- TaN(100) (cubic, clean, distorted), surface Ta atom (bonded to 5 N, and to C of the adsorbate; 0.5 Å below the adsorbate-free surface's top heavy atom) beside reacted acetic acid (split into C2H3O (on Ta) and OH (on Ta)), coverage 0.65 per nm²: PBEsol ΔSCF on r2SCAN+rVV10 geometries (remark: its lab check passed, but had no case like this; the thin slab distorts; the surface is metastable, as it has a lower form; the slab is probably too thin, so it may be 0.4 eV off; other products may be lower) Ta 4f7/2 relative binding energy (substrate line set to zero) -0.62 eV
- hydroxylated α-Al2O3(0001) surface with 15.3 bridging OH groups per nm², Ta atom (bonded to 5 Cl, and to O of the surface) of intact adsorbed TaCl5, coverage 0.73 per nm²: PBEsol ΔSCF on r2SCAN+rVV10 geometries (remark: not checked against measurements; a bond of the surface opens; less sure, as electrons probably drifted into a level that the hole pulls down; less sure for a transition metal in a compound) shift in Ta 4f7/2 core ionisation energy relative to tantalum attached to 5 Cl in TaCl5 gas -2.58 eV
- hydroxylated m-HfO2(-111) slab with 2.3 singly coordinated and 2.3 bridge-bonded OH groups per nm² of surface, Ta atom (bonded to 5 N, and to O of the surface) of intact adsorbed Ta(NMe2)5, coverage 0.76 per nm²: HSE06 ΔSCF on r2SCAN+rVV10 geometries (remark: not checked against measurements; at best metastable, as a reacted form is lower; less sure for a transition metal in a compound) core-level Ta 4f7/2 binding-energy shift (relative to Ta bonded to 5 N in gaseous Ta(NMe2)5) -0.20 eV
- O(2×2)/Ru(0001) surface with hcp-site O at 1/4 ML coverage, Ta atom (bonded to 5 Cl, and to O of the surface) of intact adsorbed TaCl5, coverage 0.99 per nm²: r2SCAN ΔSCF on r2SCAN+rVV10 geometries (remark: not checked against measurements; less sure for a transition metal in a compound) Ta 4f7/2 BE shift from Ta with 5 bonded Cl neighbors in TaCl5 vapor (WF of the adsorbate-free surface added) -3.85 eV, initial-state (IS) shift of the Ta 4f7/2 core-electron binding energy from that of Ta attached to 5 Cl in gaseous TaCl5, corrected by adding the adsorbate-free surface's work function -0.64 eV, core-hole relaxation component of the tantalum 4f7/2 binding energy shift relative to Ta bonded to 5 Cl in an isolated TaCl5 molecule, vacuum-aligned by adding the work function of the adsorbate-free slab -3.21 eV
- OH-terminated α-cristobalite SiO2(101) bearing 4.9 single Si–OH groups per square nanometer, Ta atom (bonded to 5 F, and to O of the surface) of intact adsorbed TaF5, coverage 0.61 per nm²: HSE06 ΔSCF on r2SCAN+rVV10 geometries (remark: not checked against measurements; less sure, as electrons probably drifted into a level that the hole pulls down; less sure for a transition metal in a compound) shift in Ta 4f7/2 core ionisation energy relative to tantalum attached to 5 F in TaF5 gas -1.30 eV
- Mo(110) with one threefold-site O atom per two top-layer Mo atoms (2×1 periodicity), Ta atom (in C8H24N4Ta; bonded to 4 N, and to 2 O of the surface) of reacted Ta(NMe2)5 (split into C8H24N4Ta (on Mo and O) and C2H6N (on Mo)), coverage 0.89 per nm²: RPBE ΔSCF on r2SCAN+rVV10 geometries (remark: not checked against measurements; other products may be lower; less sure for a transition metal in a compound) core-level Ta 4f7/2 binding-energy shift (relative to Ta bonded to 5 N in gaseous Ta(NMe2)5, after adding the adsorbate-free surface's work function) 0.83 eV
- bare RuAl(110), Ta atom (bonded to 5 Cl, and to Al of the surface) of intact adsorbed TaCl5, coverage 1.00 per nm²: r2SCAN ΔSCF on r2SCAN+rVV10 geometries (remark: not checked against measurements; at best metastable, as a reacted form is lower; less sure for a transition metal in a compound) Ta 4f7/2 BE shift from Ta with 5 bonded Cl neighbors in TaCl5 vapor (WF of the adsorbate-free surface added) -4.61 eV, initial-state (IS) shift of the Ta 4f7/2 core-electron binding energy from that of Ta attached to 5 Cl in gaseous TaCl5, corrected by adding the adsorbate-free surface's work function -1.39 eV, core-hole relaxation component of the tantalum 4f7/2 binding energy shift relative to Ta bonded to 5 Cl in an isolated TaCl5 molecule, vacuum-aligned by adding the work function of the adsorbate-free slab -3.22 eV
- β-Si3N4(0001) (6.0 NH2/nm², 6.0 NH/nm²), Ta atom (in Cl4H5HfN3Ta; bonded to 2 N and 4 Cl) of the adsorbed product of the step Hf-N-H* + TaCl5 → Hf-N-TaCl4* + HCl (earlier: HfCl4 binds at N-H and loses Cl as HCl, then NH3 replaces the grafted group's Cl with NH2, releasing HCl (three times)), coverage 0.67 per nm²: PBEsol ΔSCF on r2SCAN+rVV10 geometries (remark: not checked against measurements; the product may have lower forms; less sure for a transition metal in a compound) shift in Ta 4f7/2 core ionisation energy relative to tantalum attached to 5 Cl in TaCl5 gas -4.39 eV
- Si(100)-(2×1), with one H on each dimer atom, Ta atom (bonded to 5 F and H) of intact adsorbed TaF5, coverage 0.85 per nm²: HSE06 ΔSCF on r2SCAN+rVV10 geometries (remark: not checked against measurements; less sure, as electrons probably drifted into a level that the hole pulls down; less sure for a transition metal in a compound) shift in Ta 4f7/2 core ionisation energy relative to tantalum attached to 5 F in TaF5 gas -2.86 eV